reaction Ru(EtCp)2* → Ru(EtCp)* + (EtCp)* on Ru(0001) precovered with 1.3 (EtCp) per nm², 1.59 nm² cell; RPBE//rev-vdW-DF2 (remark: DFT didn't follow the whole path); energy of the transition state relative to the gas-phase reactant 2.64 eV
the reaction Ru(acac)2(CO)2* → Ru(acac)2(CO)* + CO* on Al-terminated RuAl(100) precovered with 1.9 acac per nm², 1.61 nm² cell, acac: acetylacetonate; rev-vdW-DF2 (remark: this method missed its lab check on clean surfaces' barriers; the barrier may be too high, as the path starts above the reactants' lowest state; the saddle has no imaginary mode on a rigid slab; any barrier to entering the layer is left out); energy of the transition state relative to the gas-phase reactant -1.79 eV